DFT results

Q: What does r2SCAN meta-GGA give for SnZnN2 (#160) (-1% (0001) biaxial strain)?
A: The energy relative to the unstrained cell is 3.026 meV/atom and the mean in-plane stress, positive in tension is -3.421 GPa.

Q: What does GGA-PBE give for Hg3Cd2Se2Te3 (#44) (-1.5% (001) biaxial strain)?
A: The energy relative to the unstrained cell is 1.913 meV/atom and the mean in-plane stress, positive in tension is -0.594 GPa.

Task: estimate the MACE-MPA-0 (machine-learned potential) result for Nb2LaCsO7 (#123) (uniaxial [001] strain of +1.5%).
Answer: energy relative to the unstrained cell 0.761 meV/atom and uniaxial stress, positive in tension 0.955 GPa

Task: estimate the rigid-ion Morse (force field) result for MgSr2Ge2O7 melilite (uniaxial [001] strain of +0.5%).
Answer: energy relative to the unstrained cell 0.086 meV/atom and uniaxial stress, positive in tension 0.347 GPa

Task: estimate the CHGNet 0.3.0 (machine-learned potential) result for SnPbCs2Br6 (#123) (uniaxial [100] strain of +3.6%).
Answer: energy relative to the unstrained cell 2.536 meV/atom and uniaxial stress, positive in tension 0.475 GPa

Task: estimate the GGA-PBE result for Ru2GeSi (P21) (+0.8% uniaxial strain along [010]).
Answer: energy relative to the unstrained cell 0.365 meV/atom and uniaxial stress, positive in tension 1.201 GPa

Q: What does PET-OMat-S (machine-learned potential) give for ThSi (#194) (uniaxial [0001] strain of +1.5%)?
A: The energy relative to the unstrained cell is 4.242 meV/atom and the uniaxial stress, positive in tension is 2.636 GPa.

Q: What does MACE-MPA-0+D3(BJ) (machine-learned potential) give for Ga2TeSe (#164) (-2% (0001) biaxial strain)?
A: The energy relative to the unstrained cell is 5.758 meV/atom and the mean in-plane stress, positive in tension is -1.742 GPa.